r2SCAN gives the point defect V_S^{0} (site 2 of 2) in Sn2S3Te (Ima2) (24-atom supercell) (remark: doubtful: the average over energy may be far from the value at the Fermi level itself, and can even change the other way) an electronic density of states near the Fermi level (within about 0.4 eV) of 0.121 states/eV per atom.

AM05 gives TiTa2NbO8 (titanium tantalum niobium oxide) (C2/m) an electronic density of states near the Fermi level (within about 0.4 eV) of 0.526 states/eV per atom.

PBE+D3(BJ) predicts that Ge substituting for In in InSbTe3 (P-1) (1 in 6) (remark: doubtful) has an electronic density of states near the Fermi level (within about 0.4 eV) of 0.303 states/eV per atom.

WC gives Ta2Nb2CuAgAl10 (I4/mmm) an electronic density of states near the Fermi level (within about 0.4 eV) of 0.556 states/eV per atom.

r2SCAN predicts that a neutral O interstitial in AlB2-type TiB2 (P6/mmm) (24-atom cell) has an electronic density of states near the Fermi level (within about 0.4 eV) of 0.174 states/eV per atom.

PBE+rVV10L gives ZrCo6Ge6 (zirconium cobalt germanide) (P-31m) an electronic density of states near the Fermi level (within about 0.4 eV) of 0.756 states/eV per atom.

PBEsol gives In substituting for Zn (next to 5 Pt and 1 Zn) in Pt3Zn3Ge2 (Pm) (1 in 12) an electronic density of states near the Fermi level (within about 0.4 eV) of 0.307 states/eV per atom.

RPBE predicts that the point defect In_Si (10-fold site) in CoNiSi4 (cobalt nickel silicide) (R-3m) (1-in-16 replacement) has an electronic density of states near the Fermi level (within about 0.4 eV) of 0.251 states/eV per atom.

PBEsol predicts that Ga substituting for Al in B2 NiAl (Pm-3m) (3.12% Ga) has an electronic density of states near the Fermi level (within about 0.4 eV) of 0.466 states/eV per atom.

PBE+D3(BJ) predicts that the point defect V_Sn^{0} in romarchite (tin monoxide) (32-atom supercell) has an electronic density of states near the Fermi level (within about 0.4 eV) of 0.121 states/eV per atom.

PBEsol gives Li2MgTl intermetallic (Fm-3m) (remark: doubtful) an electronic density of states near the Fermi level (within about 0.4 eV) of 0.308 states/eV per atom.

PBEsol predicts that Si7C (P-43m) has an electronic density of states near the Fermi level (within about 0.4 eV) of 0.103 states/eV per atom, a Hill-averaged shear modulus G_H of 69.70 GPa, a Young's modulus (Voigt–Reuss–Hill average) of 172.7 GPa, a ΔH_mix from the Fd-3m end members C and Si of 171.9 meV/atom, a Poisson's ratio (Hill) of 0.239 and an empirically predicted hardness H_V of 10.53 GPa.